DFT results

Crystal & System & Theory & Bader charge of Si (average) [e] & Bader charge of Hf (average) [e] & Bader charge of O (average) [e] \\
\hline
monoclinic (P21/c) HfO2 with Si on 6.25% of cation sites, the dopants filling adjacent cation planes in turn, normal to the polar phase's b axis & fully relaxed Hf30Si2O64 supercell & r²SCAN+rVV10 & 3.29 & 2.72 & -1.38 \\